tetragonal ScMgPdPt [P4mm, #99] was studied in r²SCAN, where its nearest neighbours (Mg–Pd) equals 2.78 Å and its nearest neighbours (Sc–Pt) equals 2.78 Å.
rhombohedral Ba₂PtZn₆Al [R-3m, #166] was studied in r²SCAN, where its nearest neighbours (Pt–Zn) equals 2.46 Å, its nearest neighbours (Zn–Al) equals 2.60 Å and its nearest neighbours (Ba–Zn) equals 3.46 Å.
Within r²SCAN, orthorhombic Hf₃TaNi₂ [Fmm2, #42] is found to have a nearest neighbours (Ni–Ni) of 2.55 Å, a nearest neighbours (Hf–Ni) of 2.67 Å and a nearest neighbours (Ta–Ni) of 2.70 Å.
Within r2SCAN+rVV10, RbMgAuTe2 [Cmme] is found to have a nearest neighbours (Au–Te) of 2.59 Å, a nearest neighbours (Mg–Te) of 2.82 Å and a nearest neighbours (Rb–Te) of 3.80 Å.